Computed values

Crystal  Space group  System  Functional  Remark  Pair interaction energy E_int (negative values indicate attraction) [eV]
monoclinic Ga9Al16Pb2P18As9  Cm  widely separated impurity pair  PET-OMat-S (machine-learned potential)  doubtful: the cell, or its vacuum, may be too small for this result  0.147